{"formula": "bixbyite In2O3", "sg": "Ia-3", "case": "Ga on In's site next to a vacancy of In, in its lowest form at each charge", "xc": "DD-r2SCAN", "remark": "not checked against measurements", "defect relaxation volume in charge state -1 at EF = E_VBM [Å³]": -8.0, "relaxation volume (charge state -1, electron reservoir at the CBM) [Å³]": -13.7, "min. slope of formation energy vs. (001) biaxial tensile strain across orientational variants of the defect, q = -1, EF = VBM [meV/%]": 38, "upper bound over defect orientations of the formation energy change per unit tensile biaxial strain in the (001) plane, charge -1, Fermi level at VBM [meV/%]": 185, "lowest slope of formation energy vs. tensile strain among defect orientations, uniaxial stress along [110], charge -1, Fermi level at the valence band maximum [meV/%]": 1, "max. dE_f/dε over orientations (uniaxial stress ∥ [110], tensile ε > 0, q = -1, EF = E_VBM) [meV/%]": 119}
{"formula": "ordered Hf₀.₅Zr₀.₅O₂", "sg": "Pc", "case": "Y-vacancy pair (Y_{Zr}–V_{O}), ordered alloy, lowest-energy configuration for each charge state", "xc": "HSE06 hybrid DFT", "remark": "not checked against measurements", "defect relaxation volume in charge state +2 at EF = E_VBM [Å³]": 5.6, "relaxation volume (charge state +2, electron reservoir at the CBM) [Å³]": 9.1}
{"formula": "GaP (gallium monophosphide)", "case": "Cr incorporated on the Ga sublattice, minimum-energy configuration at every charge state", "xc": "HSE06 hybrid DFT", "remark": "not checked against measurements", "relaxation volume ΔV_rel of the 0 charge state [Å³]": 0.6, "min. slope of formation energy vs. (001) biaxial tensile strain across orientational variants of the defect, charge 0 [meV/%]": -42, "maximum dE_f/dε over defect orientations for biaxial tensile strain in the (001) plane, charge state 0 [meV/%]": 15, "strain sensitivity of the defect formation energy under [110] uniaxial tensile stress, signed minimum over orientations (q = 0) [meV/%]": -56, "rate of change of the formation energy with uniaxial-stress tensile strain along [110], q = 0, highest value over orientations [meV/%]": 15}
{"formula": "MoP (molybdenum monophosphide)", "sg": "P6̄m2", "case": "interstitial N diffusion, highest saddle point for diffusion in the (001) plane, N coordinated by 1 P and 2 Mo", "xc": "r2SCAN meta-GGA", "remark": "rough, from a coarse k-mesh", "defect relaxation volume [Å³]": 12.1}
{"formula": "alpha-aluminum(III) oxide", "case": "C-vacancy pair (C_{Al}–V_{Al}), minimum-energy configuration at every charge state", "xc": "HSEsol", "remark": "the spin is unsure; not checked against measurements", "relaxation volume ΔV_rel of the 0 charge state [Å³]": 4.5}
{"formula": "rutile germanium(IV) oxide", "case": "Os incorporated on the Ge sublattice, minimum-energy configuration at every charge state", "xc": "HSE06 hybrid DFT", "remark": "not checked against measurements", "defect relaxation volume in charge state +2 at EF = E_VBM [Å³]": 4.8, "relaxation volume (charge state +2, electron reservoir at the CBM) [Å³]": 21.7, "strain derivative of the defect formation energy, dE_f/dε, for biaxial tension in the (001) plane, q = +2, EF at the VBM [meV/%]": -24, "dE_f/dε (uniaxial stress ∥ [100], tensile ε > 0, q = +2, EF = E_VBM) [meV/%]": -7}
{"formula": "monoclinic hafnium(IV) oxide", "case": "Nb incorporated on the Hf sublattice, minimum-energy configuration at every charge state", "xc": "r2SCAN meta-GGA", "remark": "not checked against measurements", "relaxation volume ΔV_rel of the 0 charge state [Å³]": -0.9}
{"formula": "cubic diamond (carbon)", "case": "Be-Si pair (Be_{C}–Si_{C}), minimum-energy configuration at every charge state", "xc": "r2SCAN meta-GGA", "relaxation volume ΔV_rel of the 0 charge state [Å³]": 8.9, "dE_f/dε for biaxial strain in the (001) plane, tension positive, q = 0 [meV/%]": -448, "strain sensitivity of the defect formation energy under [110] uniaxial tensile stress, signed minimum over orientations (q = 0) [meV/%]": -345, "rate of change of the formation energy with uniaxial-stress tensile strain along [110], q = 0, highest value over orientations [meV/%]": -97}
{"formula": "diamond cubic Si", "sg": "Fd-3m", "case": "S on Si's site next to interstitial N, in its lowest form at each charge", "xc": "DD-r2SCAN", "defect relaxation volume in charge state +1 at EF = E_VBM [Å³]": 10.6, "relaxation volume (charge state +1, electron reservoir at the CBM) [Å³]": 7.9, "min. slope of formation energy vs. (001) biaxial tensile strain across orientational variants of the defect, q = +1, EF = VBM [meV/%]": -123, "upper bound over defect orientations of the formation energy change per unit tensile biaxial strain in the (001) plane, charge +1, Fermi level at VBM [meV/%]": -2, "lowest slope of formation energy vs. tensile strain among defect orientations, uniaxial stress along [110], charge +1, Fermi level at the valence band maximum [meV/%]": -133, "max. dE_f/dε over orientations (uniaxial stress ∥ [110], tensile ε > 0, q = +1, EF = E_VBM) [meV/%]": 31}
{"formula": "InP (indium monophosphide)", "case": "S incorporated on the P sublattice, minimum-energy configuration at every charge state", "xc": "DD-r2SCAN", "defect relaxation volume in charge state +1 at EF = E_VBM [Å³]": 2.5, "relaxation volume (charge state +1, electron reservoir at the CBM) [Å³]": 16.6, "strain derivative of the defect formation energy, dE_f/dε, for biaxial tension in the (001) plane, q = +1, EF at the VBM [meV/%]": -10, "dE_f/dε (uniaxial stress ∥ [110], tensile ε > 0, q = +1, EF = E_VBM) [meV/%]": -5}
{"formula": "α-quartz silicon(IV) oxide", "case": "C-Sn pair (C_{Si}–Sn_{Si}), minimum-energy configuration at every charge state", "xc": "DD-r2SCAN", "remark": "not checked against measurements", "defect relaxation volume in charge state +1 at EF = E_VBM [Å³]": -1.2, "relaxation volume (charge state +1, electron reservoir at the CBM) [Å³]": 19.5}
{"formula": "rhombohedral lanthanum aluminium oxide", "case": "Mg-Sr pair (Mg_{Al}–Sr_{La}), minimum-energy configuration at every charge state", "xc": "HSE06 hybrid DFT", "remark": "rough, as the host's stress is far from linear; not checked against measurements", "relaxation volume ΔV_rel of the 0 charge state [Å³]": 12.4, "dE_f/dε for biaxial strain in the (001) plane, tension positive, q = 0 [meV/%]": -293, "strain sensitivity of the defect formation energy under [100] uniaxial tensile stress, signed minimum over orientations (q = 0) [meV/%]": -88, "rate of change of the formation energy with uniaxial-stress tensile strain along [100], q = 0, highest value over orientations [meV/%]": -33}
{"formula": "A-type lanthanum sesquioxide", "case": "Hf-N pair (Hf_{La}–N_{O}), minimum-energy configuration at every charge state", "xc": "HSE06 hybrid DFT", "remark": "not checked against measurements", "defect relaxation volume in charge state -1 at EF = E_VBM [Å³]": -1.1, "relaxation volume (charge state -1, electron reservoir at the CBM) [Å³]": -2.0}
{"formula": "TiN (titanium(III) nitride)", "case": "Mn-vacancy pair (Mn_{Ti}–V_{Ti}), in the lowest-energy configuration along its migration path", "xc": "RPBE", "remark": "a rival form or path lies close; not checked against measurements", "defect relaxation volume [Å³]": -3.0}
{"formula": "4H-SiC", "sg": "P63mc", "case": "Al on Si's site next to interstitial C, in its lowest form at each charge", "xc": "DD-r2SCAN", "remark": "not checked against measurements", "defect relaxation volume in charge state +1 at EF = E_VBM [Å³]": 13.9, "relaxation volume (charge state +1, electron reservoir at the CBM) [Å³]": 14.4, "strain derivative of the defect formation energy, dE_f/dε, for biaxial tension in the (001) plane, q = +1, EF at the VBM [meV/%]": -319, "lowest slope of formation energy vs. tensile strain among defect orientations, uniaxial stress along [100], charge +1, Fermi level at the valence band maximum [meV/%]": -132, "max. dE_f/dε over orientations (uniaxial stress ∥ [100], tensile ε > 0, q = +1, EF = E_VBM) [meV/%]": -125}
{"formula": "WC (tungsten monocarbide)", "sg": "P6̄m2", "case": "S at a vacancy trap on the W sublattice, S in 2-fold C coordination", "xc": "r2SCAN meta-GGA", "remark": "rough, from a coarse k-mesh", "defect relaxation volume [Å³]": 2.5}
{"formula": "Al1 Cu1", "sg": "C2/m", "case": "Cl in an interstitial position, one host Cu atom dislodged from its regular site, lattice angle β of 125°", "xc": "r2SCAN meta-GGA", "defect relaxation volume (240-site supercell) [Å³]": 23.0, "separation between the defect atom and its nearest Al neighbour [Å]": 2.24, "net atomic charge of the Cl defect atom from Bader analysis [e]": -1.13}
{"formula": "TaN (tantalum(III) nitride)", "sg": "P6̄2m", "case": "interstitial He diffusion, at the top of the highest barrier on the 3D diffusion pathway, 2 Ta and 2 N neighboring He", "xc": "r2SCAN meta-GGA", "remark": "rough, from a coarse k-mesh", "defect relaxation volume [Å³]": 9.3}
{"formula": "GaN (gallium mononitride)", "case": "Sn-N pair (Sn_{Ga}–Nᵢ), minimum-energy configuration at every charge state", "xc": "r2SCAN meta-GGA", "remark": "not checked against measurements", "relaxation volume ΔV_rel of the 0 charge state [Å³]": 16.4, "dE_f/dε for biaxial strain in the (001) plane, tension positive, q = 0 [meV/%]": -403, "strain sensitivity of the defect formation energy under [100] uniaxial tensile stress, signed minimum over orientations (q = 0) [meV/%]": -139, "rate of change of the formation energy with uniaxial-stress tensile strain along [100], q = 0, highest value over orientations [meV/%]": -129}
{"formula": "β-Ga2O3", "sg": "C2/m", "case": "Fe on Ga's site next to Ge on Ga's site, in its lowest form at each charge", "xc": "r2SCAN meta-GGA", "remark": "the pair may not be bound; not checked against measurements", "defect relaxation volume in charge state +2 at EF = E_VBM [Å³]": -1.6, "relaxation volume (charge state +2, electron reservoir at the CBM) [Å³]": 12.8}
{"formula": "AlN (aluminium nitride)", "case": "S-vacancy pair (S_{N}–V_{N}), minimum-energy configuration at every charge state", "xc": "HSE06 hybrid DFT", "remark": "not checked against measurements", "relaxation volume ΔV_rel of the 0 charge state [Å³]": 13.2, "dE_f/dε for biaxial strain in the (001) plane, tension positive, q = 0 [meV/%]": -228, "strain sensitivity of the defect formation energy under [100] uniaxial tensile stress, signed minimum over orientations (q = 0) [meV/%]": -133, "rate of change of the formation energy with uniaxial-stress tensile strain along [100], q = 0, highest value over orientations [meV/%]": -33}
{"formula": "HfB₂ (hafnium diboride)", "sg": "P6/mmm", "case": "O in an interstitial position, ground-state configuration, O adjacent to 1 B", "xc": "r2SCAN meta-GGA", "remark": "rough, from a coarse k-mesh", "defect relaxation volume [Å³]": 11.5}
{"formula": "monoclinic zirconium(IV) oxide", "case": "Ge-N pair (Ge_{Zr}–N_{O}), minimum-energy configuration at every charge state", "xc": "r2SCAN meta-GGA", "remark": "not checked against measurements", "defect relaxation volume in charge state +1 at EF = E_VBM [Å³]": -0.2, "relaxation volume (charge state +1, electron reservoir at the CBM) [Å³]": -0.1, "strain derivative of the defect formation energy, dE_f/dε, for biaxial tension in the (001) plane, q = +1, EF at the VBM [meV/%]": 86, "dE_f/dε (uniaxial stress ∥ [100], tensile ε > 0, q = +1, EF = E_VBM) [meV/%]": 24}